First-principles data

## amorphous In-Ga-Zn-O (In:Ga:Zn = 1:2:1), O atom (neighbours Ga at 1.87 Å (which has 5 O), Zn at 1.97 Å (3 O), Zn at 2.04 Å (4 O), In at 2.40 Å (6 O); 2.4 Å from the defect) at an O vacancy (charge 0; the missing O was bonded to 1 Ga and 3 Zn; nearest metals Zn at 1.5 Å, Zn at 1.6 Å, Zn at 1.6 Å, Ga at 2.7 Å and In at 3.5 Å), broadening = 1 eV, energy calibrated to expt. ZnO peak
r2SCAN with half a core hole results
remark: not checked against measurements; a learned potential made the glass
peak absorption cross section at the oxygen K edge (1st peak out of 3): 1.28 Mb
peak absorption cross section at the oxygen K edge (2nd peak out of 3): 0.99 Mb
O K-edge NEXAFS cross section at the 3rd of 3 maxima: 0.70 Mb

## amorphous form of InGaZnO4, O atom (neighbours Ga at 1.92 Å (which has 4 O), Zn at 1.97 Å (4 O), In at 2.13 Å (5 O), Zn at 2.25 Å (5 O); 2.48 Å from the defect) at an O vacancy (charge 0; the missing O was bonded to 3 In and 1 Ga; nearest metals Ga at 1.8 Å, In at 2.0 Å, In at 2.3 Å, In at 2.6 Å and Ga at 3.6 Å), broadening = 1 eV, energy calibrated to expt. ZnO peak
LAK with a full core hole on r2SCAN geometries results
remark: not checked against measurements; a learned potential made the glass; it may ionize in a larger cell
peak absorption cross section at the oxygen K edge (1st peak out of 2): 1.01 Mb
peak absorption cross section at the oxygen K edge (2nd peak out of 2): 0.53 Mb

## amorphous In-Ga-Zn-O (In:Ga:Zn = 2:1:1), O atom (neighbours Ga at 1.83 Å (which has 4 O), Zn at 1.92 Å (4 O), In at 2.17 Å (5 O), In at 2.63 Å (6 O); 2.9 Å from the defect) at an O vacancy (charge +2; the missing O was bonded to 2 In and 1 Ga; nearest metals In at 2.3 Å, Ga at 2.4 Å, In at 2.4 Å, In at 2.7 Å and Ga at 3.5 Å), broadening = 1 eV, energy calibrated to expt. ZnO peak
r2SCAN with a full core hole results
remark: not checked against measurements; a learned potential made the glass; includes a lasting rearrangement of the glass
peak absorption cross section at the oxygen K edge (1st peak out of 3): 0.98 Mb
peak absorption cross section at the oxygen K edge (2nd peak out of 3): 0.95 Mb
O K-edge NEXAFS cross section at the 3rd of 3 maxima: 0.70 Mb

## In-Zn-O in the amorphous phase (In:Zn at. ratio 1:1), O atom (neighbours Zn at 2.07 Å (which has 4 O), In at 2.13 Å (5 O), In at 2.14 Å (5 O), In at 2.14 Å (5 O); 2.26 Å from the defect) at an O vacancy (charge +2; the missing O was bonded to 4 In; nearest metals In at 2.3 Å, In at 2.3 Å, In at 2.3 Å, In at 2.5 Å and In at 3.3 Å), broadening = 1 eV, energy calibrated to expt. ZnO peak
r2SCAN with half a core hole results
remark: not checked against measurements; a learned potential made the glass; the structure isn't a minimum in HSE06; includes a lasting rearrangement of the glass
peak absorption cross section at the oxygen K edge (1st peak out of 2): 1.18 Mb
peak absorption cross section at the oxygen K edge (2nd peak out of 2): 0.86 Mb

## amorphous In-Ga-Zn-O (In:Ga:Zn = 1:3:6), O atom (neighbours Zn at 1.97 Å (which has 4 O), Zn at 2.08 Å (4 O), In at 2.11 Å (5 O)), pristine structure from quench run 3, 1 eV line broadening, absolute energy scale set by the measured peak of ZnO
r2SCAN with half a core hole results
remark: not checked against measurements; a learned potential made the glass
peak absorption cross section at the oxygen K edge (1st peak out of 5): 1.09 Mb
peak absorption cross section at the oxygen K edge (2nd peak out of 5): 0.73 Mb
O K-edge NEXAFS cross section at the 3rd of 5 maxima: 0.74 Mb
O K-edge NEXAFS peak height (absolute cross section, 4th of 5 peaks): 0.70 Mb
O K-edge NEXAFS peak height (absolute cross section, 5th of 5 peaks): 0.65 Mb

## amorphous In-Ga-Zn-O (In:Ga:Zn = 5:1:6), O atom (of a hydroxyl; neighbours Ga at 2.05 Å (which has 5 O), Zn at 2.12 Å (5 O), In at 2.22 Å (5 O); H at 0.984 Å; 0.98 Å from the defect) at interstitial H (charge +1; as a hydroxyl; nearest metals Zn at 2.6 Å, Ga at 2.7 Å, Zn at 2.8 Å, Zn at 2.8 Å and In at 2.9 Å), broadening = 1 eV, energy calibrated to expt. ZnO peak
r2SCAN with a full core hole results
remark: not checked against measurements; a learned potential made the glass
peak absorption cross section at the oxygen K edge (1st peak out of 3): 1.04 Mb
peak absorption cross section at the oxygen K edge (2nd peak out of 3): 1.29 Mb
O K-edge NEXAFS cross section at the 3rd of 3 maxima: 0.46 Mb

## amorphous In-Ga-Zn oxide (In:Ga:Zn = 5:1:3), O atom (neighbours Zn at 1.98 Å (which has 4 O), In at 2.12 Å (5 O), In at 2.17 Å (5 O), In at 2.26 Å (6 O)), defect-free, quenched sample 4, 1 eV broadening, energy scale calibrated to ZnO's measured peak
LAK with a full core hole on r2SCAN geometries results
remark: not checked against measurements; a learned potential made the glass
peak absorption cross section at the oxygen K edge (1st peak out of 2): 1.12 Mb
peak absorption cross section at the oxygen K edge (2nd peak out of 2): 0.63 Mb

## amorphous In-Ga-Zn-O (In:Ga:Zn = 1:1:2), O atom (neighbours Ga at 1.84 Å (which has 4 O), Zn at 2.01 Å (3 O), Zn at 2.10 Å (4 O), In at 2.21 Å (6 O); 3.74 Å from the defect) at an O vacancy (charge +2; the missing O was bonded to 3 In and 1 Zn; nearest metals In at 2.1 Å, In at 2.2 Å, Zn at 2.4 Å, In at 2.8 Å and Zn at 3.5 Å), broadening = 1 eV, energy calibrated to expt. ZnO peak
LAK with a full core hole on r2SCAN geometries results
remark: not checked against measurements; a learned potential made the glass; includes a lasting rearrangement of the glass
peak absorption cross section at the oxygen K edge (1st peak out of 4): 1.01 Mb
peak absorption cross section at the oxygen K edge (2nd peak out of 4): 0.84 Mb
O K-edge NEXAFS cross section at the 3rd of 4 maxima: 0.38 Mb
O K-edge NEXAFS peak height (absolute cross section, 4th of 4 peaks): 0.33 Mb

## amorphous Ga2O3, mean spectrum of 8 random O atoms, defect-free, quenched sample 4, 1 eV broadening, energy scale calibrated to ZnO's measured peak
r2SCAN with half a core hole results
remark: not checked against measurements; a learned potential made the glass
peak absorption cross section at the oxygen K edge (1st peak out of 2): 1.16 Mb
peak absorption cross section at the oxygen K edge (2nd peak out of 2): 0.95 Mb

## amorphous In-Ga-Zn-O (In:Ga:Zn = 3:1:2), O atom (neighbours Ga at 1.81 Å (which has 5 O), Zn at 2.01 Å (4 O), In at 2.09 Å (6 O), In at 2.48 Å (6 O)), pristine structure from quench run 2, 1 eV line broadening, absolute energy scale set by the measured peak of ZnO
LAK with a full core hole on r2SCAN geometries results
remark: not checked against measurements; a learned potential made the glass
peak absorption cross section at the oxygen K edge (1st peak out of 4): 0.91 Mb
peak absorption cross section at the oxygen K edge (2nd peak out of 4): 0.82 Mb
O K-edge NEXAFS cross section at the 3rd of 4 maxima: 0.56 Mb
O K-edge NEXAFS peak height (absolute cross section, 4th of 4 peaks): 0.41 Mb

## amorphous In-Ga-Zn-O (In:Ga:Zn = 1:1:4), O atom (of a hydroxyl; neighbours Ga at 1.94 Å (which has 5 O), Zn at 2.03 Å (4 O); H at 0.968 Å; 0.97 Å from the defect) at interstitial H (charge +1; as a hydroxyl; nearest metals Ga at 2.5 Å, Zn at 2.5 Å, Zn at 2.6 Å, Zn at 2.7 Å and In at 2.8 Å), broadening = 1 eV, energy calibrated to expt. ZnO peak
r2SCAN with a full core hole results
remark: not checked against measurements; a learned potential made the glass
peak absorption cross section at the oxygen K edge (1st peak out of 4): 1.02 Mb
peak absorption cross section at the oxygen K edge (2nd peak out of 4): 1.20 Mb
O K-edge NEXAFS cross section at the 3rd of 4 maxima: 0.70 Mb
O K-edge NEXAFS peak height (absolute cross section, 4th of 4 peaks): 0.60 Mb

## amorphous In-Ga-Zn-O (In:Ga:Zn = 10:1:1), O atom (neighbours In at 2.15 Å (which has 6 O), In at 2.17 Å (5 O), In at 2.26 Å (6 O), In at 2.42 Å (6 O)), pristine structure from quench run 3, 1 eV line broadening, absolute energy scale set by the measured peak of ZnO
r2SCAN with a full core hole results
remark: not checked against measurements; a learned potential made the glass
peak absorption cross section at the oxygen K edge (1st peak out of 4): 0.95 Mb
peak absorption cross section at the oxygen K edge (2nd peak out of 4): 0.90 Mb
O K-edge NEXAFS cross section at the 3rd of 4 maxima: 0.48 Mb
O K-edge NEXAFS peak height (absolute cross section, 4th of 4 peaks): 0.26 Mb

## amorphous In-Ga-Zn-O (In:Ga:Zn = 4:2:3), O atom (neighbours Ga at 1.85 Å (which has 4 O), Zn at 1.91 Å (4 O), In at 2.14 Å (5 O)), pristine structure from quench run 3, 1 eV line broadening, absolute energy scale set by the measured peak of ZnO
LAK with a full core hole on r2SCAN geometries results
remark: not checked against measurements; a learned potential made the glass
peak absorption cross section at the oxygen K edge (1st peak out of 3): 0.96 Mb
peak absorption cross section at the oxygen K edge (2nd peak out of 3): 0.75 Mb
O K-edge NEXAFS cross section at the 3rd of 3 maxima: 0.61 Mb

## In-Ga-O in the amorphous phase (In:Ga at. ratio 1:1), O atom (neighbours Ga at 1.88 Å (which has 5 O), Ga at 2.02 Å (5 O), In at 2.20 Å (6 O), In at 2.23 Å (5 O)), pristine structure from quench run 2, 1 eV line broadening, absolute energy scale set by the measured peak of ZnO
LAK with a full core hole on r2SCAN geometries results
remark: not checked against measurements; a learned potential made the glass
peak absorption cross section at the oxygen K edge (1st peak out of 3): 1.13 Mb
peak absorption cross section at the oxygen K edge (2nd peak out of 3): 0.98 Mb
O K-edge NEXAFS cross section at the 3rd of 3 maxima: 0.80 Mb

## amorphous In-Ga-Zn-O (In:Ga:Zn = 1:3:2), O atom (neighbours Ga at 1.85 Å (which has 4 O), Ga at 1.88 Å (4 O), In at 2.12 Å (5 O); 2.57 Å from the defect) at an O vacancy (charge 0; the missing O was bonded to 1 In, 1 Ga and 1 Zn; nearest metals Zn at 1.5 Å, Ga at 1.6 Å, In at 2.5 Å, Ga at 3.1 Å and Ga at 3.1 Å), broadening = 1 eV, energy calibrated to expt. ZnO peak
r2SCAN with half a core hole results
remark: not checked against measurements; a learned potential made the glass
peak absorption cross section at the oxygen K edge (1st peak out of 3): 0.85 Mb
peak absorption cross section at the oxygen K edge (2nd peak out of 3): 1.09 Mb
O K-edge NEXAFS cross section at the 3rd of 3 maxima: 0.43 Mb

## In-Ga-O in the amorphous phase (In:Ga at. ratio 3:1), O atom (of a hydroxyl; neighbours In at 2.21 Å (which has 6 O), In at 2.25 Å (6 O), In at 2.41 Å (7 O); H at 0.973 Å; 0.97 Å from the defect) at interstitial H (charge +1; as a hydroxyl; nearest metals In at 2.7 Å, In at 2.8 Å, In at 2.8 Å, Ga at 3.0 Å and In at 3.2 Å), broadening = 1 eV, energy calibrated to expt. ZnO peak
r2SCAN with a full core hole results
remark: not checked against measurements; a learned potential made the glass; includes a lasting rearrangement of the glass
peak absorption cross section at the oxygen K edge (1st peak out of 2): 1.58 Mb
peak absorption cross section at the oxygen K edge (2nd peak out of 2): 0.66 Mb

## amorphous form of In2O3, O atom (neighbours In at 2.11 Å (which has 5 O), In at 2.22 Å (6 O), In at 2.23 Å (6 O), In at 2.26 Å (6 O)), pristine structure from quench run 1, 1 eV line broadening, absolute energy scale set by the measured peak of ZnO
r2SCAN with a full core hole results
remark: not checked against measurements; a learned potential made the glass
peak absorption cross section at the oxygen K edge (1st peak out of 2): 1.13 Mb
peak absorption cross section at the oxygen K edge (2nd peak out of 2): 0.75 Mb

## amorphous In-Ga-Zn-O (In:Ga:Zn = 2:1:2), O atom (neighbours Zn at 1.90 Å (which has 4 O), Zn at 2.05 Å (4 O), In at 2.14 Å (6 O); 2.98 Å from the defect) at an O vacancy (charge +2; the missing O was bonded to 1 In, 1 Ga and 1 Zn; nearest metals Zn at 2.3 Å, Ga at 2.7 Å, In at 3.0 Å, In at 3.1 Å and Ga at 3.4 Å), broadening = 1 eV, energy calibrated to expt. ZnO peak
r2SCAN with a full core hole results
remark: not checked against measurements; a learned potential made the glass
peak absorption cross section at the oxygen K edge (1st peak out of 4): 0.95 Mb
peak absorption cross section at the oxygen K edge (2nd peak out of 4): 0.89 Mb
O K-edge NEXAFS cross section at the 3rd of 4 maxima: 0.79 Mb
O K-edge NEXAFS peak height (absolute cross section, 4th of 4 peaks): 0.40 Mb